Simulation summary

transition-state theory on rev-vdW-DF2//r2SCAN+rVV10 gives the reaction O-H* + Ru(dmbd)(CO)3 → O-Ru(CO)3(dmbd·H)* (Ru(dmbd)(CO)3 = tricarbonyl(2,3-dimethylbutadiene)ruthenium) at a full inhibitor layer of (dimethylamino)trimethylsilane (bound by SiMe3(NMe2) + H* → SiC3H9* + C2H7N; 2.8 per nm²), less one molecule per cell, on amorphous SiO₂ with 4.1 OH per 100 Å² of surface (supercell area 1.45 nm², p_gas = 10 Pa) (remark: not checked against measurements; one patch of a glass that a learned potential made; the product can fall back, so it assumes a further step that takes 1 s; the slab has a lower form; with estimated vibrations) a log10 of the net rate per site in s⁻¹, ignoring competing reactions (150 °C) of -23.9, a log10 of the net rate per site in s⁻¹, ignoring competing reactions (250 °C) of -22.1 and a log10 of the net rate per site in s⁻¹, ignoring competing reactions (350 °C) of -21.2.

transition-state theory on HSE06-D3(BJ)//r2SCAN+rVV10 predicts that the reaction aniline → NHPh* + H* (by N-H scission) on amorphous Al₂O₃ with 7.2 OH per 100 Å² of surface (supercell area 1.11 nm², p_gas = 10 Pa) (remark: r2SCAN+rVV10 missed its lab check on sticking probabilities; one patch of a glass that a learned potential made; other bonds change too; the product can fall back, so it assumes a further step that takes 1 s; the slab has a lower form; with estimated vibrations) has a log10 of the net rate per site in s⁻¹, ignoring competing reactions (150 °C) of -8.0, a log10 of the net rate per site in s⁻¹, ignoring competing reactions (250 °C) of -7.1, a log10 of the net rate per site in s⁻¹, ignoring competing reactions (350 °C) of -8.2 and a log10 of the net rate per site in s⁻¹, ignoring competing reactions (450 °C) of -9.0.